First-principles data

## Cd4Se3S (Pmn21)
DFT (r2SCAN) results
E_form: -0.8 eV atom⁻¹

## RbHf2B6 (Pbcm)
DFT (r2SCAN) results
E_form: -0.5 eV atom⁻¹

## MgFeSi2N4 (P2_1)
DFT (r2SCAN) results
E_form: -1.0 eV atom⁻¹

## NiW2O6 (P4_2/mnm)
DFT (r2SCAN) results
E_form: -2.0 eV atom⁻¹

## LiBeSb (F-43m)
r2SCAN+rVV10 results
E_form: -0.3 eV atom⁻¹

## Sr5Pt2Ag2Sb4Cl2 (R-3m)
r2SCAN+rVV10 results
E_form: -1.3 eV atom⁻¹

## La3YSi4O13 (P-1)
DFT (r2SCAN) results
E_form: -3.4 eV atom⁻¹

## In2O3 (Pbcn)
hybrid DFT (HSE06) results
E_form: -1.6 eV atom⁻¹
observed: In2O3 (bixbyite, Ia-3): formation enthalpy -926 kJ/mol